Computed values

DFT (LDA) predicts that P on the Se site (P_Se) in CoSeBr (P-1) (1 in 12) has a cell spin magnetic moment of 0.998 μ_B and a maximum local spin moment of 0.294 μ_B.

r2SCAN+SOC gives Al on the Zn site (Al_Zn) (3-fold site) in Y2Zn5Si (P21/m) (1 in 20) a DOS within ~0.4 eV of EF of 0.308 states/eV per atom.